Computed values

At the LDA level, CaAg2Se2 [P-3m1] shows a calculated E$_{gap}$ of 0.46 eV.